With PBEsol on HSE06 geometries, we obtain for a vanadium-on-Si substitution in alpha-quartz silicon(IV) oxide (charge -1, spin 1, about C2 symmetry, nucleus: O with 2 Si at 1.61 to 1.63 Å, 4.04 Å from the atom with the most spin, mean of 2 alike) an isotropic ¹⁷O hyperfine constant A_iso of -0.61 MHz, an axial component of the ¹⁷O hyperfine tensor, (A∥ − A_iso)/2 of -0.22 MHz, an oxygen-17 quadrupole coupling constant (QCC) of -4.91 MHz and a spin-up minus spin-down electron count in the atom's Voronoi cell of 0.001 electrons.
With one-shot HSE06 on r2SCAN+rVV10 orbitals and geometries, we obtain for a substrate-free ultrathin HfO2 film (polar orthorhombic Pmn21 parent phase, (110) orientation, 5 cation layers) (+1.5% biaxially strained bare slab, indexed to a 3.4 × 5.1 × 3.8 Å cell) (remark: not checked against measurements; the k-mesh can miss a band edge) an electron affinity E_vac − E_C (bulk E_C, avg. of both faces) of 2.73 eV.
With r2SCAN+rVV10, we obtain for O-doped Cu(111)/bilayer graphene coincidence interface (one solute atom per 0.66 nm², matched at 12:13 surface cells, rotated by 16.1°, graphene strained by -1.5% and -1.5%) (remark: not checked against measurements; an idealized interface, with no sites tried inside the graphene) a free surface segregation energy, bulk Cu interstitial site → Cu fracture surface (negative when surface-bound) of -1.91 eV.
With r2SCAN on HSE06 geometries, we obtain for Zn on Si's site next to a vacancy of Si in diamond cubic Si (space group Fd-3m) (charge -2, spin 1, about C3v symmetry, nucleus: Si with 4 Si at 2.36 to 2.37 Å, 3.98 Å from the atom with the most spin, mean of 6 alike) (remark: rough, as it's sensitive to the k-mesh; the isotropic part lacks core polarization) a Si-29 contact hyperfine constant of -12.6 MHz and a ²⁹Si anisotropic hyperfine parameter b (with A∥ = a + 2b) of -1.86 MHz.
With r2SCAN meta-GGA, we obtain for an O atom (bonded to 1 In, 1 Ga and 1 Zn; 2.73 Å from the defect) at an O vacancy (charge +2; the missing O was bonded to 2 In, 1 Ga and 1 Zn; nearest metals Ga at 2.1 Å, In at 2.2 Å, In at 2.7 Å, Zn at 2.9 Å and Ga at 3.1 Å) in amorphous InGaZnO4 of low density (4.75 g/cm³) (remark: not checked against measurements; a learned potential made the glass; includes a lasting rearrangement of the glass; without the cell's charged background, about 0.2 eV higher per unit of positive charge; with the core hole its sign may differ) an initial-state O 1s core-level binding energy shift relative to the O average in the defect-free film of 0.31 eV and an initial-state oxygen 1s core-electron binding energy minus that of the same atom without the defect of 0.33 eV.
Calculations on a regular O atom near the interface of amorphous Al2O3 on β-Ga2O3(-201) (3.4 Å into the amorphous Al2O3 from interface 2, total charge +1, reaction: O-H → H on another O, sought towards the channel's middle) with HISS (remark: one path at one site in one model; not checked against measurements) yield a forward barrier height of 0.69 eV.
With harmonic transition-state theory on optB88-vdW//rev-vdW-DF2, we obtain for the decomposition of surface-bound SiBr3 to surface-bound SiBr2 and bromine adatom on Mo(110) (remark: the same calculation in rev-vdW-DF2 missed its lab check on barriers; the saddle is mainly another motion than the bond's breaking; further bonds break past the saddle) a log10 of the rate constant of the forward reaction in s⁻¹ at 200 °C of 11.9, a log10 of the rate constant of the forward reaction in s⁻¹ at 300 °C of 12.0, a log10 of the rate constant of the forward reaction in s⁻¹ at 400 °C of 12.0 and a log10 of the backward rate constant in site⁻¹ s⁻¹ at 300 °C and unit coverages of -3.7.
Calculations on the reaction O-H* + Mo(NtBu)2(NMe2)2 → O-Mo(NtBu)2(NMe2)* + HNMe2 (first ligand exchange) on hydroxylated alpha-Al2O3 (0001) surface with 15.3 bridging OH groups per square nanometre (1.37 nm² simulation cell) with rev-vdW-DF2//r2SCAN+rVV10 (remark: not checked against measurements; includes a rearrangement after desorption; other bonds change too) yield an E_des of the gaseous product of -0.76 eV.
Calculations on a free-standing (100) film of 5 cation layers cut from rock salt (Fm-3m) GaN (bare) with HSE06 on r2SCAN+rVV10 geometries (remark: this method missed its lab check; the k-mesh can miss a band edge) yield a mean bulk-based ionization potential (IP) of the top and bottom surfaces of 5.17 eV.
Calculations on an O atom (bonded to 1 In, 1 Ga and 2 Zn; 3.02 Å from the defect) at interstitial H (charge -1; as a hydroxyl; nearest metals In at 2.5 Å, In at 2.6 Å, In at 2.8 Å, Zn at 2.8 Å and Ga at 3.0 Å) in a-In–Ga–Zn–O with cation ratio In:Ga:Zn = 1:1:2 with r2SCAN meta-GGA (remark: not checked against measurements; a learned potential made the glass; metals trap two of the electrons, and in HSE06 such forms are almost never as stable as charge +1; includes a lasting rearrangement of the glass; without the cell's charged background, about 0.2 eV higher per unit of positive charge; with the core hole its sign may differ) yield an initial-state O 1s core-level binding energy shift relative to the O average in the defect-free film of 0.33 eV and an initial-state oxygen 1s core-electron binding energy minus that of the same atom without the defect of 0.14 eV.
With ωB97M-V/SMD//B3LYP-D4, we obtain for the aqueous cleavage of the Ga-O bond of Ga(OH)2(H2O)-OSn(OH)3 (a cluster model of an oxide of In, Ga, Zn or Sn, such as IGZO or ITO) by water (3 further explicit waters, in pure water, hydrolysis) (remark: this method missed its lab check; the metal has fewer neighbors than in many solids, so may react far more easily than its film; the metal may hold too few waters; ωB97M-V's barriers on metals are below measured ones; forms with a further bridge, which can be much lower, were left out) an effective activation Gibbs energy at 25 °C (maximum rise above the lowest preceding minimum, reactants included) of 28.7 kJ/mol and a log10 k (Eyring, per bond, k in s⁻¹, 25 °C, pure water) of 7.8.
Calculations on Mo-site-doped 2H-MoS2 (P63/mmc) with an atomic ratio V/(Mo + V) of 4.17% (7.7×10²⁰ cm⁻³) (layered crystal in bulk form, neutral dopant superlattice, r2SCAN+rVV10 cell parameters of the undoped host, SOC excluded) with TASK on r2SCAN+rVV10 geometries (remark: not checked against measurements) yield a v_doped/v_undoped (band velocity at the Fermi surface, supercell folding corrected) of 0.95, a Bloch spectral weight of the unfolded band at the Fermi level E_F of 86 %, a relative V weight in the band's Fermi-surface states of 9.9 % and a band weight on replaced host atom (undoped, at FS) of 2.9 %.
Calculations on intermetallic La3Os (space group #62) (r2SCAN-optimized geometry with lattice parameters c < a < b) with r2SCAN + spin-orbit coupling + Boltzmann transport with a constant mean free path (remark: not checked against measurements) yield an orbital magnetoresistance with the field perpendicular to the current (three-axis average, field × mean free path = 100 T nm) of 5.8 %, an orbital magnetoresistance with the field perpendicular to the current (three-axis average, field × mean free path = 1000 T nm) of 120 %, a longitudinal orbital magnetoresistance Δρ/ρ at Bℓ = 100 T nm, averaged over three axes of 2.0 % and a longitudinal orbital magnetoresistance Δρ/ρ at Bℓ = 1000 T nm, averaged over three axes of 26 %.
With optB88-vdW//rev-vdW-DF2, we obtain for CH2NH2 on the Mo/Si-terminated (110) surface of tetragonal MoSi2 (remark: the same calculation in rev-vdW-DF2 missed its lab check) a ΔE_f (vs. CH4(g), NH3(g), H2(g)) of 0.36 eV.
Calculations on an isolated [110] wire in vacuum, 0.48 nm in diameter, of metallic silver (space group #225) (3 atoms per unit cell) with r2SCAN meta-GGA (remark: this method missed its lab check on elements' work functions) yield a work function Φ of 4.44 eV.
Calculations on the reaction RuH* → Ru* + H* on Ru(0001) with harmonic transition-state theory on rev-vdW-DF2 (remark: this method missed its lab check on barriers) yield a log10 of the rate constant of the forward reaction in s⁻¹ at 200 °C of 12.0, a log10 of the rate constant of the forward reaction in s⁻¹ at 300 °C of 12.2, a log10 of the rate constant of the forward reaction in s⁻¹ at 400 °C of 12.4 and a log10 of the backward rate constant in site⁻¹ s⁻¹ at 300 °C and unit coverages of 10.2.